Simulation summary

A surface Cu atom (bonded to 9 Cu, and to Mo of the adsorbate; 0.2 Å below the adsorbate-free surface's top heavy atom) beside the adsorbed product of the step MoCl5 → MoCl4* + Cl* on bare Cu(111) slab (coverage 1.14 per nm²) was studied in r2SCAN on r2SCAN+rVV10 geometries (remark: the product may have lower forms), where its Cu Bader charge (ground state) equals -0.14 e and its Bader charge on core-ionised Cu, counting the hole's positive charge equals 0.35 e.